Calculated properties

Task: estimate the LAK on r2SCAN geometries result for an O atom (bonded to 2 Ga and 1 Zn; 3.15 Å from the defect) at an O vacancy (charge +2; the missing O was bonded to 1 In and 2 Ga; nearest metals Ga at 1.9 Å, Ga at 2.2 Å, In at 2.7 Å, Ga at 3.2 Å and Zn at 3.5 Å) in amorphous InGaZnO4 of low density (5.24 g/cm³) (remark: such values missed their lab check; a learned potential made the glass).
Answer: NQCC C_Q for ¹⁷O 3.82 MHz

Q: What does ωB97M-V//ωB97X-D3(BJ) give for the gas-phase dissociation IrCp(C2H4)2⁺ → IrCp(C2H4)⁺ + C2H4 (remark: not checked against measurements)?
A: The D(0 K) is 1.94 eV.